Computed values

[GGA-PBEsol] ordered Sn0.375Ge0.375Si0.25 in P3m1: bulk modulus B = 59 GPa
[SevenNet-l3i5 (machine-learned potential)] naquite (FeSi): V/N = 11.0 Å³ per atom